Relaxed structures from a DFT study of Ge on Si's site next to a vacancy of O in SiO2 (P3221)

They can include metastable forms and reference structures, such as a clean host or a free molecule. Learned potentials proposed many of the starting structures, and made any amorphous part.

A periodic cell (GeO95Si47), relaxed in HSE06:
143
Lattice="-12.2981 4.2602 0 -2.4596 -12.7805 0 7.3788 4.2602 10.8321" pbc="T T T"
Si -6.056 -2.026 0
Si -1.147 -2.011 0.006
Si -3.558 -6.317 0.066
O -4.658 -10.242 0.642
O -7.101 -6.044 0.648
O -11.977 -5.829 0.551
O -9.535 -1.779 0.645
O -7.097 2.515 0.648
O -4.613 -1.744 0.65
O -12.002 2.495 0.668
O -2.167 -5.92 0.765
O -2.186 -10.914 1.13
O -9.59 -6.708 1.144
O -12.012 -2.492 1.142
O -9.542 1.744 1.141
O -4.645 1.762 1.134
O -4.636 -6.761 1.171
O -7.072 -2.501 1.158
O -2.161 -2.517 1.153
Si -11.065 -6.421 1.743
Si -3.634 -10.74 1.786
Si -6.094 -6.525 1.809
Si -8.525 -2.268 1.804
Si -3.609 -2.258 1.802
Si -10.98 1.998 1.811
Si -6.09 2.003 1.796
Si -1.132 -6.502 1.856
O -1.675 -7.911 2.42
O -11.591 -7.805 2.392
O -4.137 -3.641 2.433
O -6.599 0.619 2.441
O -1.686 0.65 2.425
O -6.602 -7.902 2.467
O -9.04 -3.645 2.453
O -11.499 0.618 2.463
O -10.967 -5.339 2.946
O -3.583 -9.638 2.968
O -6.015 -5.396 2.957
O 1.424 -1.151 2.973
O -8.456 -1.149 2.963
O -3.531 -1.139 2.958
O -6.012 3.112 2.963
O -1.009 -5.446 3.059
Si -7.546 -8.527 3.615
Si -2.605 -8.528 3.594
Si -5.069 -4.263 3.594
Si -9.995 -4.243 3.608
Si -0.108 -4.249 3.647
Si -7.522 -0.008 3.605
Si -2.607 0.019 3.586
Si -9.948 4.273 3.592
O -3.512 -7.366 4.232
O -5.997 -3.116 4.232
O -1.079 -3.115 4.247
O -3.556 1.141 4.243
O -8.488 -7.392 4.253
O -10.878 -3.067 4.267
O -8.46 1.122 4.256
O 1.397 1.094 4.307
O -1.667 -9.166 4.738
O -1.67 -0.602 4.741
O -8.953 3.637 4.708
O -9.081 -4.895 4.765
O -4.139 -4.883 4.755
O 0.835 -4.828 4.821
O -6.589 -0.627 4.769
O -4.171 3.627 4.786
Si -8.553 -6.271 5.409
Si -3.616 -6.262 5.399
Si 1.325 -6.23 5.446
Si -6.073 -2.013 5.402
Si -1.164 -1.982 5.39
Si -8.525 2.245 5.409
Si -3.627 2.25 5.412
Si 1.305 2.25 5.422
O -7.094 -6.034 6.045
O 0.286 -1.737 6.034
O -2.169 2.505 6.04
O -2.174 -6.013 6.063
O -4.63 -1.773 6.067
O -9.539 -1.734 6.138
O -7.094 2.374 6.141
O 2.75 2.514 6.08
O -4.634 -6.791 6.529
O -7.084 -2.533 6.544
O 2.726 -2.474 6.546
O 0.289 -6.748 6.567
O -2.16 -2.475 6.555
O -4.606 1.731 6.588
O 0.288 1.777 6.581
O -7.09 6.015 6.577
Si -6.078 -6.539 7.192
Si -1.166 -6.516 7.214
Si -8.508 -2.29 7.243
Si -3.611 -2.271 7.215
Si 1.273 -2.251 7.193
Si -1.173 2.011 7.207
Si 3.757 1.998 7.227
Si -6.041 1.941 7.281
O -4.088 -3.67 7.845
O 0.754 -3.627 7.847
O -1.702 0.633 7.846
O -4.143 4.865 7.842
O -1.676 -7.903 7.852
O -9.047 -3.666 7.872
O 3.241 0.609 7.855
O -6.439 0.551 8.025
O -5.976 -5.428 8.348
O 3.937 -5.456 8.431
O -1.102 -5.4 8.375
O -3.549 -1.15 8.378
O 1.344 -1.139 8.356
O -5.987 3.095 8.405
O -1.107 3.13 8.366
O 3.837 3.103 8.398
Si 2.314 -8.535 9.037
Si -5.065 -4.263 8.992
Si -0.173 -4.252 9.012
Si 2.334 -0.056 9.01
Si -2.611 -0.004 9.015
Si -0.145 4.249 9.011
Si -5.052 4.253 9.024
Si -7.356 -0.162 9.144
O -6.036 -3.118 9.536
O 1.384 -7.383 9.666
O -1.108 -3.124 9.673
O -3.554 1.125 9.675
O 1.44 1.063 9.734
O -5.982 5.393 9.675
O -1.06 5.392 9.672
O 4.081 -3.335 9.941
O 3.306 -0.788 10.066
O 0.796 3.586 10.139
O -4.155 -4.886 10.174
O 0.772 -4.879 10.158
O -1.649 -0.611 10.154
O -4.104 3.638 10.175
O 5.704 3.627 10.197
Ge -6.174 -1.736 10.615
Si 1.284 -6.255 10.815
Si -1.179 -1.996 10.827
Si -3.607 2.255 10.827
Si -1.164 6.522 10.818

A periodic cell (GeO95Si47, charge -1, net moment 1 μB), relaxed in HSE06:
143
Lattice="-12.2981 4.2602 0 -2.4596 -12.7805 0 7.3788 4.2602 10.8321" pbc="T T T"
Si -6.066 -10.52 0.003
Si -10.971 -2.011 0.006
Si -6.074 -2.015 0.009
Si -8.48 -6.306 0.052
O -11.702 -6.244 0.473
O -6.975 -6.064 0.593
O -2.121 -6.051 0.593
O -9.518 -1.758 0.649
O -7.101 2.549 0.639
O -4.631 -10.267 0.66
O -4.625 -1.745 0.652
O -11.994 2.509 0.651
O -2.157 -2.48 1.134
O -9.535 1.753 1.139
O -4.647 1.771 1.135
O -2.107 -10.878 1.151
O -4.549 -6.767 1.215
O -11.974 -2.472 1.181
O -7.075 -2.518 1.17
O -9.335 -6.808 1.319
Si -3.551 -10.732 1.779
Si -10.892 -6.609 1.769
Si -6.022 -6.524 1.811
Si -1.149 -6.509 1.792
Si -8.529 -2.266 1.816
Si -3.598 -2.231 1.796
Si -10.976 2.017 1.799
Si -6.092 2.037 1.788
O -11.5 0.634 2.44
O -6.617 0.66 2.436
O -1.623 0.661 2.441
O -11.394 -7.961 2.508
O -6.55 -7.882 2.496
O -1.676 -7.864 2.473
O -9.071 -3.63 2.467
O -4.107 -3.609 2.451
O -10.926 -5.451 2.914
O -5.984 -5.371 2.941
O -1.12 -5.35 2.913
O -3.506 -1.102 2.939
O -3.578 -9.622 2.971
O -8.442 -1.138 2.962
O 1.417 -1.142 2.969
O -5.985 3.143 2.956
Si -7.511 -8.512 3.628
Si -2.615 -8.514 3.613
Si -10.04 -4.298 3.575
Si -5.046 -4.241 3.599
Si -0.16 -4.245 3.576
Si -7.517 0.009 3.604
Si -2.567 0.039 3.582
Si -9.932 4.246 3.624
O -11.049 -3.192 4.181
O -5.98 -3.105 4.244
O -1.075 -3.096 4.229
O -3.527 1.151 4.24
O -8.446 -7.38 4.28
O -3.538 -7.379 4.288
O -8.468 1.121 4.27
O 1.421 1.125 4.26
O 0.744 -4.923 4.725
O -6.558 -0.608 4.744
O -1.676 -9.157 4.76
O -9.112 -4.89 4.762
O -4.115 -4.87 4.753
O -1.657 -0.598 4.755
O -9.05 3.609 4.821
O -4.155 3.619 4.802
Si 1.247 -6.325 5.334
Si -8.553 -6.248 5.421
Si -3.623 -6.246 5.428
Si -6.07 -1.991 5.41
Si -1.156 -1.985 5.395
Si -8.544 2.219 5.45
Si -3.637 2.23 5.432
Si 1.303 2.247 5.408
O -9.554 -1.898 5.873
O 0.294 -1.751 6.049
O -7.108 -5.977 6.074
O -2.171 -6.014 6.083
O -4.629 -1.762 6.083
O -7.103 2.415 6.127
O -2.194 2.459 6.105
O 2.741 2.5 6.086
O -7.11 -2.489 6.53
O -2.165 -2.495 6.539
O 0.285 -6.77 6.551
O -4.649 -6.716 6.574
O 2.725 -2.543 6.581
O -4.644 1.694 6.57
O 0.283 1.754 6.559
O -7.093 6.021 6.579
Si -8.591 -2.252 7.116
Si -6.094 -6.457 7.238
Si -1.157 -6.528 7.223
Si -3.606 -2.271 7.226
Si 1.279 -2.263 7.217
Si -1.155 1.987 7.243
Si 3.757 2.004 7.234
Si -6.078 1.923 7.277
O 3.223 -7.871 7.836
O -1.662 -7.914 7.866
O -4.087 -3.66 7.865
O 0.726 -3.625 7.861
O -1.617 0.614 7.94
O 3.252 0.624 7.89
O -4.135 4.926 7.871
O -6.556 0.566 7.983
O 3.635 -5.262 8.116
O -1.075 -5.429 8.397
O -6.022 -5.338 8.381
O -3.495 -1.141 8.369
O 1.366 -1.133 8.363
O -5.964 3.105 8.373
O -1.083 3.134 8.376
O 3.838 3.13 8.383
Si 2.327 -8.507 9.011
Si -0.16 -4.272 9.039
Si -5.112 -4.154 9.037
Si -7.579 -0.188 9.045
Si 2.322 -0.029 9.034
Si -5.044 4.252 9.018
Si -0.146 4.265 9.029
Si -2.567 -0.039 9.075
O -6.035 -2.965 9.524
O 1.389 -7.389 9.685
O -1.1 -3.157 9.712
O 3.841 -3.234 9.724
O -3.51 1.101 9.711
O 1.4 1.109 9.703
O -5.984 5.372 9.69
O -1.057 5.426 9.664
O 5.734 3.63 10.143
O -4.2 -4.861 10.185
O 0.802 -4.884 10.175
O -1.645 -0.671 10.238
O 3.254 -0.7 10.161
O -4.093 3.618 10.158
O 0.774 3.615 10.185
Ge -6.026 -1.525 10.677
Si 3.79 -2.071 10.822
Si 6.244 2.264 10.816
Si -1.175 6.562 10.81
